{"formula": "ordered Sr0.5Ca0.5N2", "sg": "C2", "xc": "r²SCAN+SOC", "density of states within about 0.4 eV of the Fermi level [states/eV per atom]": 0.452}
{"formula": "Br6 Ca2 Mn1", "case": "Te(Br) defect (next to 2 Ca and 1 Mn) in a sheet, 1 in 18", "xc": "LDA", "ionization energy [eV]": 6.4}